Computed values

crystal  space group  method  remark  result
intermetallic Pt3Ni2Cu  No. 123  DFT-r2SCAN  doubtful  incompressibility 225 GPa
TiSi3C4  No. 115  DFT-PBEsol  -  ΔHf -0.15 eV per atom